Calculated properties

| crystal | symmetry | system | theory | result |
|---|---|---|---|---|
| wurtzite ZnO | P63mc | P on O's site, charge -1, C3v symmetry, atom: the defect's P, with 4 Zn as neighbours | HSE06 at r2SCAN's lattice | highest single-atom vibrational wavenumber with all other atoms frozen 381 cm⁻¹ |
| cubic yttrium oxide | Ia3̄ | N_O–Ge_Y, charge +1, C1 symmetry, atom: the defect's N, with 1 Ge, 3 Y and 5 O as neighbours | r2SCAN meta-GGA | highest single-atom vibrational wavenumber with all other atoms frozen 609 cm⁻¹; Einstein wavenumber along the intermediate principal axis (all other atoms fixed) 323 cm⁻¹; Einstein-oscillator wavenumber ν̃_E for one atom vibrating along its axis of smallest force constant in an otherwise rigid lattice 311 cm⁻¹ |